Calculated properties

C_i at an asymmetric Σ27 GB in bcc Mo ((1 -4 1)/(-11 -4 5), 35.4°), site 1 of 67, sorted from most to least stable with an ML potential, 0.79 solute atoms nm⁻² | r²SCAN (remark: not checked against measurements; the solute changed the boundary's structure) | impurity segregation energy from the most stable site in the molybdenum bulk (negative if the impurity is bound): -2.49 eV